Formula & Symmetry & Case & Theory & Remark & Result \\
\hline
Hf4ZnN2 & P21/m & neutral Zn vacancy, 28-atom cell & DFT (PBEsol) & - & density of states within about 0.4 eV of the Fermi energy 0.349 states/eV per atom \\
A15 Mo3Al & Pm-3n & Nb substituting for Al, 1 in 8 & HSEsol & - & density of states within about 0.4 eV of the Fermi energy 0.376 states/eV per atom \\
copper metasilicate & Pmma, #51 & Al replacing Si ($\mathrm{Al_{Si}}$), 8.33% Al doping & rVV10 & not the ground state & calculated electronic gap between occupied and empty levels 0.000 eV \\
manganese disulfide & Pm, #6 & neutral interstitial H ($\mathrm{H_{i}}$), calculated in a cell of 24 atoms & HSE06 hybrid DFT & - & total spin moment m$_{s}$ of the cell 1 Bohr magnetons; maximum spin magnetic moment on a single atom 3.334 Bohr magnetons \\
Hf2 Nb1 S3 Te3 & P3m1, #156 & - & optB88-vdW & - & density of states within about 0.4 eV of the Fermi energy 0.425 states/eV per atom \\
indium gallium sulfide InGaS$_{2}$ & P2$_{1}$/m, #11 & (010) surface, film 9.2 angstroms in thickness & vdW-DF3-opt1 & - & E$_{vac}$ − E$_{CBM}$ 3.74 eV \\
Pb3 Se1 Sn3 Te5 & P2/m, #10 & - & SOGGA11 & - & calculated electronic gap between occupied and empty levels 0.134 eV \\
AlNb2W5 & Pm & - & r2SCAN meta-GGA & - & mean Nb–neighbor distance (14 nearest neighbors) 2.952 Å \\
MoSi2-type Ti$_{2}$Pd & - & - & LAK & - & density of states within about 0.4 eV of the Fermi energy 0.662 states/eV per atom \\
calcium ruthenium platinum silicide CaRuPtSi$_{2}$ & I$\bar{4}$m2, #119 & neutral Ca antisite on the Pt site ($\mathrm{Ca_{Pt}}$), 25-atom cell, μ$_{i}$ = μ$_{i}$(pure element) & MACE-MPA-0 (machine-learned potential) & - & E$_{f}$ 3.96 eV \\
purple plague (AuAl$_{2}$) & - & - & rev-vdW-DF2 & - & density of states within about 0.4 eV of the Fermi energy 0.296 states/eV per atom \\
SnPtS3Se & Cm & sheet, 3 layers & r2SCAN meta-GGA & doubtful & E$_{vac}$ − E$_{CBM}$ 5.05 eV \\